First-principles data

PBEsol on HSE06 geometries predicts that a substitutional Ru impurity at the Zn site in wurtzite ZnO (charge +1, spin 5/2, about C3v symmetry, nucleus: Zn with 4 O at 1.95 to 2.01 Å, 3.3 Å from the atom with the most spin, mean of 6 alike) (remark: the isotropic part lacks core polarization) has an isotropic hyperfine coupling constant of ⁶⁷Zn of 0.97 MHz and a Zn-67 anisotropic HFCC A_dip (A∥ = A_iso + 2A_dip) of 0.28 MHz.